DFT results

Q: What does ωB97X-D3(BJ) give for the gas-phase reaction CoCp(CO) + Si(NH2)(OSiH3)3 → CoH(NHSi(OSiH3)3)Cp(CO) (second reactant: a molecular model of an amino group on oxide; surface modeled: silicon oxynitride)?
A: The hydrogen–nitrogen distance across the broken bond in the product is 2.32 Å, the BO_Mayer(H–N) of the broken bond in the product is 0.00, the length of the new cobalt–hydrogen bond in the reaction product is 1.44 Å, the Mayer bond order (MBO) of the newly formed Co–H bond in the product is 0.84, the length of the new cobalt–nitrogen bond in the reaction product is 1.92 Å and the Mayer bond order (MBO) of the newly formed Co–N bond in the product is 0.78.

Task: estimate the HSE06+rVV10 on r²SCAN+rVV10 geometries result for one K atom on free-standing pristine monolayer 1T-SnS2 (remark: the same calculation in r2SCAN+rVV10 missed its lab check).
Answer: E$_{ads}$ at the most favorable site, referenced to the isolated atom, positive for binding 2.58 eV

Q: What does rev-vdW-DF2 give for AlH(CH3)Cl adsorbed on Al-terminated Al3Ti(110) (remark: this method missed its lab check; some starts fell apart, so it may be short-lived)?
A: The E$_{ad}$ (negative = bound) is -1.79 eV and the E$_{f}$ (vs. Al(s), CH$_{4}$(g), HCl(g), H$_{2}$(g)) is -1.82 eV.

Task: estimate the PBE0-D3(BJ) result for gaseous [Mo(NMe2)5]2 (remark: a ground state's spin is unsure).
Answer: r$_{min}$(Mo–N), centre to ligand 1.959 Å, longest center-to-ligand Mo-N distance 2.019 Å, IAO partial charge of the central Mo atom 1.42 e, q$_{Bader}$(Mo), central atom 2.24 e and interatomic distance between the two central atoms 6.316 Å

Q: What does r²SCAN-D4//ωB97X-D3(BJ) give for the gas-phase reaction Si(CH3)3(NHSi(CH3)3) + Si(OH)(NH2)3 → Si(CH3)3(OSi(NH2)3) + Si(CH3)3(NH2) (second reactant: a molecular model of a silanol on nitride; surface modeled: silicon nitride) (remark: not checked against measurements)?
A: The ΔH‡(298 K) relative to separated reactants on the singlet surface is 80.0 kJ mol⁻¹.

Task: estimate the PBEsol result for a single Rh adatom on Rh(111) with Si in a quarter of its top layer (remark: the same calculation in r2SCAN+rVV10 missed its lab check on metal adatoms; the added element's arrangement is assumed).
Answer: E$_{ad}$, free-atom reference (negative for exothermic adsorption) -5.735 eV

Q: What does LAK give for CaNi4B (P6/mmm) (r2SCAN structure)?
A: The ballistic conductance per unit area across the (0001) plane is 0.435 ×10¹⁵ S/m², the ballistic conductance per unit area across the (10$\bar{1}$0) plane is 0.452 ×10¹⁵ S/m², the ballistic conductance per unit area across the (11$\bar{2}$0) plane is 0.448 ×10¹⁵ S/m² and the ballistic conductance per unit area across the (10$\bar{1}$1) plane is 0.490 ×10¹⁵ S/m².

Q: What does r²SCAN+rVV10 give for the reaction GeH4 → GeH3* + H* (opening one of the surface's Si-O bonds) on dried amorphous SiO2, with strained, exposed Si and 1.4 free OH per nm² (1.45 nm² cell) (remark: this method missed its lab check on barriers; one patch of a glass that a learned potential made; the slab has a lower form)?
A: The E$_{TS}$ − E$_{IS}$, with the adsorbed state as initial state (IS) is 0.57 eV and the transition-state energy relative to the separated reactants is 0.27 eV.

Q: What does optB88-vdW//rev-vdW-DF2 give for the reaction CH2CHCH* → CH2CCH* + H* on Cu(111) (remark: the same calculation in rev-vdW-DF2 missed its lab check)?
A: The activation energy from the adsorbed reactant is 1.26 eV.

Q: What does r²SCAN+rVV10 on rescaled rev-vdW-DF2 geometries give for O substituting for one Ru atom at a depth of 4.2 Å in Ru/Si-terminated RuSi(110) (CsCl structure) (off-site relaxation of O) (remark: the same calculation in rev-vdW-DF2 missed its lab check on pure metals)?
A: The formation energy of substitutional O on the Ru site relative to H$_{2}$O(g) − H$_{2}$(g) and Ru(s) is 3.96 eV.

Q: What does r²SCAN+rVV10//rev-vdW-DF2 give for the reaction MoONCl3* + H* → MoONCl2* + HCl* on Mo/N-terminated β-Mo2N(001) (remark: this method puts whole depositions too far uphill)?
A: The ΔE of reaction with adsorbates at infinite separation is 0.49 eV.

Task: estimate the r²SCAN+rVV10 result for vacancy-compensated Al-doped Hf$_{0.5}$Zr$_{0.5}$O$_{2}$ (monoclinic, P21/c) with 6.25% Al on cation sites and 1.56% vacancies on O sites (in-plane cell vectors of the polar phase's (001) plane scaled by +2% biaxial strain, own orientation of lowest energy, one special quasi-random Hf$_{15}$Zr$_{15}$Al$_{2}$O$_{63}$ cell).
Answer: volume per cation site 34.55 Å³ and average in-plane normal stress, (σ$_{1}$ + σ$_{2}$)/2, tension positive 0.5 GPa

Task: estimate the r²SCAN+rVV10 result for O$_{3}$ adsorbed on the hydroxylated monoclinic HfO$_{2}$ ($\bar{1}$11) surface (2.3 terminal OH/nm² and 2.3 bridging OH/nm²) (adsorbed without dissociation, 0.76/nm²).
Answer: sum of the net atomic Bader charges over the adsorbate -0.27 e and adsorption-induced change in vacuum level, ΔE$_{vac}$ -0.13 eV

Q: What does HSE06 give for an oxygen-site vacancy next to substitutional germanium on the aluminum site in corundum (alumina) (spin-1/2 center with charge -2 and roughly C1 symmetry)?
A: The summed spin population Σρ(Al) is 0.17 electrons, the summed spin population Σρ(Ge) is 0.51 electrons and the summed spin population Σρ(O) is 0.32 electrons.

Q: What does r²SCAN give for hcp Zr (11$\bar{2}$3)[1$\bar{1}$00] symmetric tilt grain boundary (remark: not checked against measurements)?
A: The perfect-crystal cleavage energy for the planes of the boundary is 3.84 J m⁻².

Task: estimate the PBEsol result for zirconium replacing tungsten at the pure screw (1/2)⟨111⟩ dislocation in tungsten (Im$\bar{3}$m, no. 229) (slip vector 1/2⟨111⟩, line sense along ⟨111⟩, one defect per 8.2 Å of dislocation length) (remark: the same calculation in r2SCAN missed its lab check).
Answer: E$_{b}$ to the dislocation, positive if attractive 0.12 eV

Task: estimate the harmonic transition-state theory on r²SCAN+rVV10//rev-vdW-DF2 result for the elementary step CH$_{2}$C(O)CHC(CH$_{2}$)O* + O* → CH$_{2}$C(O)CHC(CH)O* + OH* on Ru(10$\bar{1}$1) (remark: the same calculation in rev-vdW-DF2 missed its lab check on barriers).
Answer: log10 of the forward rate coefficient in s⁻¹ per surface site at 200 °C, for unit coverages of the reactants -5.4, log10 of the forward rate coefficient in s⁻¹ per surface site at 300 °C, for unit coverages of the reactants -2.1, log10 of the forward rate coefficient in s⁻¹ per surface site at 400 °C, for unit coverages of the reactants 0.1 and log10 of the reverse rate constant in s⁻¹ at 300 °C, per site at unit coverages 2.9

Q: What does r²SCAN+rVV10 give for atomic fluorine on an amorphous InGaZnO$_{4}$ surface with 6.9 OH groups per nm² (areal density of adsorbates: 0.86 nm⁻²) (remark: one small patch, and a learned potential made the glass; the surface is metastable, as it has a lower form)?
A: The distortion energy of the surface on adsorption is 2.24 eV, the interaction energy of the deformed adsorbate and surface is -4.83 eV, the E$_{c}$^nl contribution to E$_{ads}$ is -0.20 eV, the change in zero-point vibrational energy on adsorption is 0.05 eV and the highest harmonic ν̃ of the adsorbate is 517 cm-1.

Q: What does r²SCAN+rVV10 give for the reaction Mo(CO)6 → Mo(CO)5* + CO on model native oxide of Cu: Cu$_{2}$O(100), bridging OH coverage 5.6 per nm² (A = 1.43 nm² per cell)?
A: The final-state (FS) bond length of the new Mo–O bond is 2.31 Å.

Q: What does r²SCAN+rVV10 give for a regular In-O bond near the interface of amorphous Al2O3 on amorphous In3GaZn2O8 (1.7 Å into the amorphous In3GaZn2O8 from interface 1, total charge 0, reaction: among the atoms of In-O + HF, a step that breaks In-O, Zn-O, O-Al and O-H and forms Ga-F, In-O, In-O and O-H) (remark: one path at one site in one model; not checked against measurements)?
A: The initial-state energy relative to the isolated neutral site and gas-phase HF is -0.23 eV and the formation energy of the final state from the neutral site and gas-phase HF is -1.13 eV.

Q: What does RPBE//r²SCAN+rVV10 give for hydroxylated β-Ga2O3(010), with 5.8 terminal OH and 5.8 bridging OH per nm², after adsorbing 0.7 HCl per nm² (1.37 nm² cell)?
A: The vacuum level offset between the modified and unmodified surfaces (modified minus unmodified), referenced to the bulk-like region of the slab is 0.27 eV.

Q: What does HSE06 give for tin substituting for zinc together with added hydrogen near the amorphous Al$_{2}$O$_{3}$/amorphous InGaZn$_{4}$O$_{7}$ interface (6.8 angstroms inside the InGaZn$_{4}$O$_{7}$ (amorphous) from interface 1) (remark: one site in one model; one charge is only metastable; the glass itself may hold the carrier; this method missed its lab check)?
A: The thermodynamic charge-state transition energy (+3/+2) measured from the valence band top of amorphous InGaZn$_{4}$O$_{7}$ is 3.03 eV.

Q: What does harmonic transition-state theory on RPBE//rev-vdW-DF2 give for the reaction Al(CH3)3Cl* + TiCpCl2* → Ti(CH3)CpCl2* + Al(CH3)2Cl* on Al-terminated γ-TiAl(110) (remark: may include the slab's own magnetism; a lower minimum lies just before the saddle; only an estimate, as no saddle converged)?
A: The log10 of the forward rate coefficient in s⁻¹ per surface site at 200 °C, for unit coverages of the reactants is 2.7, the log10 of the forward rate coefficient in s⁻¹ per surface site at 300 °C, for unit coverages of the reactants is 4.8 and the log10 of the forward rate coefficient in s⁻¹ per surface site at 400 °C, for unit coverages of the reactants is 6.3.

Task: estimate the PBE0-D3(BJ) result for gaseous SiF3(NiPr2).
Answer: permanent electric dipole moment 3.24 D, highest occupied molecular orbital eigenvalue, ε$_{HOMO}$ -7.07 eV, calculated E$_{LUMO}$ − E$_{HOMO}$ 6.77 eV, zero-point vibrational energy (ZPVE) 540.0 kJ mol⁻¹, standard molar entropy S°_m(298 K) 481 J/(mol K) and harmonic frequency of the strongest IR band 945 cm-1

Q: What does r²SCAN+rVV10 give for P42/nmc-phase HfO$_{2}$ with 3.12% Y and 3.12% Sc cation substitution, compensated by vacancies on 1.56% of the O sites (fully relaxed, single Hf$_{30}$YScO$_{63}$ SQS) (remark: the tetragonal cell is distorted, and is tetragonal only on average)?
A: The volumetric mass density is 10.154 g cm⁻³ and the ω$_{eff}$ of the polar phonons is 220 cm-1.

Q: What does r²SCAN + T-matrix and Boltzmann transport give for substitutional chromium on the gallium site in cubic gallium arsenide (q = -1, S = 4/2, without phonon–carrier scattering, n$_{def}$ = 1×10²⁰ cm⁻³) (remark: this method missed its lab check on dopants that give free carriers; the defect's scattering is probably a little low; leaves out scattering by the defect's spin or reorientation; rough, as its electronic state depends on the k-points; sensitive to a small gap between the defect's levels)?
A: The average phonon-defect scattering rate at 0.5 THz due to force-constant changes only is 2.2 ns⁻¹, the average phonon-defect scattering rate at 1 THz due to force-constant changes only is 280 ns⁻¹, the average phonon-defect scattering rate at 1.5 THz due to force-constant changes only is 130 ns⁻¹, the average phonon-defect scattering rate at 2 THz due to force-constant changes only is 84 ns⁻¹, the average phonon-defect scattering rate at 3 THz due to force-constant changes only is 52 ns⁻¹ and the average phonon-defect scattering rate at 4 THz due to force-constant changes only is 8.2 ns⁻¹.

Task: estimate the r²SCAN result for an O atom (bonded to 3 In and 1 Ga at 1.88 to 2.40 Å) in amorphous indium gallium oxide with an atomic In:Ga ratio of 1:1 (undefected host, quenched structure no. 2) (remark: such values missed their lab check; a learned potential made the glass).
Answer: C_Q(¹⁷O) -2.16 MHz and asymmetry parameter of the nuclear quadrupole interaction 0.82

Q: What does PBEsol give for the A-B-A-B sequence of close-packed steps on the (0001)-oriented surface of titanium (P6$_{3}$/mmc, no. 194) (vicinal (01$\bar{1}$6), 7.5 Å terraces, step height 1 ML, no reconstruction, avg. of 2 alternating steps) (remark: such dipoles came out smaller than the few measured ones)?
A: The dipole moment per step-edge period μ$_{step}$ (positive for a work function decrease) is 0.355 D.

Task: estimate the HSE06 on r²SCAN+rVV10 geometries result for polar orthorhombic (Pca21) ZrO2 with Ce on 12.5% of the cation sites, with the dopants filling adjacent cation planes in turn, normal to the polar phase's c axis (stress-free, Zr28Ce4O64 cell, uniform polarization reversal through the tetragonal structure) (remark: not checked against measurements).
Answer: activation barrier for ferroelectric switching 17.8 meV per formula unit

Task: estimate the transition-state theory on HSE06-D3(BJ)//r²SCAN+rVV10 result for the reaction AsH3(g) → AsH2* + H* (dissociative adsorption; AsH2 goes to the Ge atom and H to the Sn atom) at neighbouring atoms of two dimers in one row (bare Ge and bare Sn) on adsorbate-free Ge(001)-(2×1) (A = 2.56 nm² per surface cell) (remark: r2SCAN+rVV10 missed its lab check on barriers; the adsorbed state is at another site).
Answer: log10(k/s⁻¹) from the adsorbed state at 300 °C 6.3, log10(k/s⁻¹) from the adsorbed state at 400 °C 7.2 and log10(k/s⁻¹) from the adsorbed state at 500 °C 7.9

Q: What does r²SCAN+rVV10 give for the band of the bend of NH bonded to two Si (mixed with the Si-N stretch of NH2 bonded to Hf and Si; the 3rd highest in wavenumber of 4 such; one mode per cell) at the reacting site before the step N-HfCl3* + NH3 → N-HfCl2(NH2)* + HCl (earlier: HfCl4 binds at N-H and loses Cl as HCl) on NH$_{2}$/NH-terminated β-Si$_{3}$N$_{4}$(0001) (6.0 NH$_{2}$ nm⁻², 6.0 NH nm⁻²) (in-plane cell area of 1.5 nm²) (remark: less sure, as it couples to atoms that were held)?
A: The contrib. of named motion to band is 37 %.

Task: estimate the harmonic transition-state theory on rev-vdW-DF2 result for N$_{2}$_ad → 2 N_ad on Mo(110) with a preadsorbed O layer of 10.7 atoms nm⁻² (in-plane cell area 1.12 nm²) (remark: this method missed its lab check on clean surfaces' barriers; the layer has a lower arrangement that the search missed; the barrier may be far too high, as the path may not begin at the reactant's lowest pose; the layer rearranges into a higher form than its reference, and a lower one may exist).
Answer: log10 of the forward rate constant in s⁻¹ at 200 °C -0.2, log10 of the forward rate constant in s⁻¹ at 300 °C 1.9, log10 of the forward rate constant in s⁻¹ at 400 °C 3.3 and log10 of the reactive uptake coefficient at 300 °C, excluding site blocking by the layer -7.7